crystal  case  method  remark  result
amorphous indium gallium oxide with an atomic In:Ga ratio of 1:1  O atom (bonded to 2 In and 1 Ga; 2.86 Å from the defect) at an O vacancy (charge +2; the missing O was bonded to 3 In; nearest metals In at 2.7 Å, In at 2.7 Å, Ga at 2.8 Å, In at 2.9 Å and In at 3.2 Å)  r²SCAN  not checked against measurements; a learned potential made the glass; without the cell's charged background, about 0.2 eV higher per unit of positive charge; with the core hole its sign may differ  initial-state O 1s binding-energy shift (relative to its element's mean in the defect-free film) 0.24 eV; initial-state O 1s binding-energy shift (relative to the same atom without the defect) 0.03 eV
amorphous gallium zinc oxide with an atomic Ga:Zn ratio of 1:5  O atom (bonded to 4 Zn; 2.92 Å from the defect) at an O vacancy with one H 2.3 Å away (charge -1; as H on metal; the missing O was bonded to 2 Ga and 1 Zn; the metals nearest to the vacant site are Ga at 1.6 Å, Ga at 1.8 Å, Zn at 2.5 Å, Zn at 2.9 Å and Zn at 3.3 Å)  r²SCAN  not checked against measurements; a learned potential made the glass; metals trap two of the electrons, and in HSE06 such forms are almost never as stable as charge +1; without the cell's charged background, about 0.2 eV higher per unit of positive charge; with the core hole its sign may differ  initial-state O 1s binding-energy shift (relative to its element's mean in the defect-free film) 0.11 eV; initial-state O 1s binding-energy shift (relative to the same atom without the defect) 0.14 eV
amorphous indium gallium oxide with an atomic In:Ga ratio of 1:2  O atom (bonded to 1 In and 2 Ga; 2.66 Å from the defect) at an O vacancy (charge 0; the missing O was bonded to 3 Ga; nearest metals Ga at 1.5 Å, In at 2.2 Å, Ga at 2.8 Å, Ga at 2.9 Å and Ga at 3.4 Å)  r²SCAN  not checked against measurements; a learned potential made the glass; with the core hole its sign may differ  initial-state O 1s binding-energy shift (relative to its element's mean in the defect-free film) 0.25 eV; initial-state O 1s binding-energy shift (relative to the same atom without the defect) -0.10 eV
amorphous 2:1:2 indium-gallium-zinc oxide  O atom (bonded to 1 In, 2 Ga and 1 Zn; to 1 In, 1 Ga and 1 Zn without the defect; 3.19 Å from the defect) at an O vacancy with one H 2.9 Å away (charge -1; as H on metal; the missing O was bonded to 2 Ga and 1 Zn; the metals nearest to the vacant site are In at 2.1 Å, In at 2.1 Å, Zn at 2.2 Å, Zn at 3.3 Å and Ga at 3.4 Å)  r²SCAN  not checked against measurements; a learned potential made the glass; it may ionize in a larger cell; metals trap two of the electrons, and in HSE06 such forms are almost never as stable as charge +1; includes a lasting rearrangement of the glass; without the cell's charged background, about 0.2 eV higher per unit of positive charge; with the core hole its sign may differ  initial-state O 1s binding-energy shift (relative to its element's mean in the defect-free film) 0.72 eV; initial-state O 1s binding-energy shift (relative to the same atom without the defect) 0.99 eV
amorphous In-Ga oxide (In:Ga = 1:5)  O atom (bonded to 1 In and 2 Ga; 2.61 Å from the defect) at interstitial H (charge -1; as H on metal; nearest metals In at 1.8 Å, Ga at 2.5 Å, Ga at 2.7 Å, Ga at 2.9 Å and Ga at 3.0 Å)  r²SCAN  not checked against measurements; a learned potential made the glass; usually not the lowest form at this charge; without the cell's charged background, about 0.2 eV higher per unit of positive charge; with the core hole its sign may differ  initial-state O 1s binding-energy shift (relative to its element's mean in the defect-free film) -0.14 eV; initial-state O 1s binding-energy shift (relative to the same atom without the defect) 0.07 eV
amorphous 1:4:1 indium-gallium-zinc oxide  O atom (bonded to 2 Ga and 1 Zn; 3.50 Å from the defect) at an O vacancy holding one H (charge -1; as H on metal; the missing O was bonded to 3 Ga and 1 Zn; nearest metals Ga at 1.5 Å, Ga at 1.8 Å, Zn at 2.2 Å, Ga at 2.4 Å and Zn at 3.4 Å)  r²SCAN  not checked against measurements; a learned potential made the glass; it may ionize in a larger cell; metals trap two of the electrons, and in HSE06 such forms are almost never as stable as charge +1; without the cell's charged background, about 0.2 eV higher per unit of positive charge; with the core hole its sign may differ  initial-state O 1s binding-energy shift (relative to its element's mean in the defect-free film) -0.61 eV; initial-state O 1s binding-energy shift (relative to the same atom without the defect) -0.01 eV
amorphous 5:1:6 indium-gallium-zinc oxide  O atom (neighbours Zn at 2.00 Å (which has 5 O), In at 2.11 Å (6 O), In at 2.15 Å (5 O), In at 2.28 Å (6 O)), melt-quench model no. 5, without defects  r²SCAN  not checked against measurements; a learned potential made the glass  initial-state O 1s binding-energy shift (relative to its element's mean in the defect-free film) -0.38 eV
amorphous 5:1:3 indium-gallium-zinc oxide  O atom (bonded to 3 In and 1 Zn; 2.74 Å from the defect) at an O vacancy with one H 2.5 Å away (charge -1; as H on metal; the missing O was bonded to 3 In and 1 Zn; the metals nearest to the vacant site are In at 1.6 Å, In at 1.8 Å, Zn at 2.7 Å, In at 2.7 Å and In at 3.3 Å)  r²SCAN  not checked against measurements; a learned potential made the glass; metals trap two of the electrons, and in HSE06 such forms are almost never as stable as charge +1; without the cell's charged background, about 0.2 eV higher per unit of positive charge; with the core hole its sign may differ  initial-state O 1s binding-energy shift (relative to its element's mean in the defect-free film) -0.23 eV; initial-state O 1s binding-energy shift (relative to the same atom without the defect) -0.31 eV